Simulation summary

Crystal & Symmetry & Method & Reflectivity at 450 nm [%] & Reflectivity at 550 nm [%] & Reflectivity at 633 nm [%] & Reflectivity at 650 nm [%] \\
\hline
monoclinic NiPd$_{2}$Sb$_{4}$ & #12 & r2SCAN & 63 & 66 & 65 & 65 \\
orthorhombic TaMnCoIr & #47 & r2SCAN & 53 & 49 & 49 & 49 \\
tetragonal Y$_{4}$RuAu$_{3}$ & #123 & r2SCAN & 32 & 52 & 49 & 50 \\
hexagonal Nb$_{2}$AuGa$_{3}$ & #194 & r2SCAN & 49 & 53 & 53 & 51 \\
tetragonal Pd$_{5}$SnTe & #123 & r2SCAN & 51 & 56 & 64 & 64 \\
monoclinic Pd$_{2}$AuGa$_{4}$ & #12 & r2SCAN & 59 & 59 & 64 & 64 \\
Ba3CaMg4 & P4/mmm & r2SCAN & 56 & 56 & 52 & 51 \\
monoclinic YSc$_{3}$Zr$_{2}$N$_{6}$ & #12 & r2SCAN & 19 & 4 & 33 & 50 \\
monoclinic Ca$_{4}$Ag$_{5}$Zn$_{2}$ & #10 & r2SCAN & 66 & 73 & 69 & 69 \\
orthorhombic Au$_{2}$Zn$_{3}$ & #63 & r2SCAN & 66 & 68 & 75 & 75 \\
Y2HfIr2In3 & Amm2 & r2SCAN & 50 & 56 & 57 & 57 \\
trigonal YSc$_{2}$As$_{3}$ & #164 & r2SCAN & 39 & 40 & 41 & 41 \\